DFT results

K₂Li₂ZrTe₄ (C222, no. 21) | optB88-vdW | E_f -1.07 eV per atom
Li₂PbS₃ (Imm2, no. 44) | PET-MAD-S 1.6 (machine-learned potential) | E_f -0.88 eV per atom
InGa₂AsSb₂ (P3m1, no. 156) | DFT-LDA | E_f -0.10 eV per atom
PdPt₃S₄ (Fmmm, no. 69) | PET-OMAD-S (machine-learned potential) | E_f -0.46 eV per atom
NaLiBF₅ (C2/c, no. 15) | r2SCAN+D3(BJ) (remark: doubtful: it includes the strain energy of another functional's geometry) | E_f -3.13 eV per atom
MoPd₂ (Immm, no. 71) | SCAN+rVV10 (remark: doubtful: it includes the strain energy of another functional's geometry) | E_f -0.11 eV per atom
NbWS₃Se (P3m1, no. 156) | HSE06+D3(BJ) | E_f -1.04 eV per atom
In₂BNP₂ (Cm, no. 8) | r2SCAN+D4 (remark: doubtful: it includes the strain energy of another functional's geometry) | E_f -0.19 eV per atom
AuAgSe₄ (P2/c, no. 13) | GGA-PBEsol | E_f -0.07 eV per atom
Nb3Ru4Mo (P4/mmm) | PET-OMat-S (machine-learned potential) | E_f -0.04 eV per atom
ordered Mg₀.₄Zn₀.₆Te (I-4m2, no. 119) | WC | E_f -0.48 eV per atom
Rb₂Pb₂STe₂ (C2/m, no. 12) | GGA-PBEsol | E_f -0.64 eV per atom
ZnCrF₆ (R-3, no. 148) | r²SCAN | E_f -2.69 eV per atom
SrInF₅ (P-1, no. 2) | rVV10 (remark: doubtful: it includes the strain energy of another functional's geometry) | E_f -3.12 eV per atom
NaAlSnTeSe₃ (P1, no. 1) | AM05 | E_f -0.63 eV per atom
Co₄HfV₃ (Im-3m, no. 229) | GGA-PBEsol | E_f -0.09 eV per atom
Cs₂Mg₂PAs (P4mm, no. 99) | PET-OMAD-S (machine-learned potential) | E_f -0.67 eV per atom
ZrRhAg₂ (I4/mmm, no. 139) | r²SCAN | E_f -0.36 eV per atom
Ca₂AuZn₂ (Immm, no. 71) | r2SCAN+SOC | E_f -0.50 eV per atom
Cu₂Ge (Fm-3m, no. 225) | HSE | E_f 0.15 eV per atom
CdScAsS (R3m, no. 160) | r²SCAN | E_f -1.02 eV per atom
dicalcium cuprate (Ca₂CuO₃) (Immm, no. 71) | HSE | E_f -2.15 eV per atom
La4RuZn (Cmmm) | mBEEF (remark: doubtful: it includes the strain energy of another functional's geometry) | E_f -0.15 eV per atom
ScBiO₃ (C2/m, no. 12) | DFT-LDA | E_f -2.55 eV per atom
LaRu₂Ga₂B (P4/mmm, no. 123) | GGA-PBEsol | E_f -0.62 eV per atom
SnSSe (P21/m) | rev-vdW-DF2 | E_f -0.37 eV per atom
Cu4TiTe4 (I-42m) | r2SCAN+SOC | E_f -0.35 eV per atom
Rb₂TaSI₅ (I4mm, no. 107) | HSE | E_f -1.17 eV per atom
NaInBr₄ (I-4, no. 82) | GGA-PBEsol | E_f -1.17 eV per atom
Ga2Se2S3 (C2/m) | HSE06+D3(BJ) | E_f -0.50 eV per atom
Hf3PtAl3Si2 (P-62m) | MACE-MPA-0 (machine-learned potential) | E_f -0.78 eV per atom
CsRb2TaSe4 (I-42m) | r²SCAN | E_f -1.33 eV per atom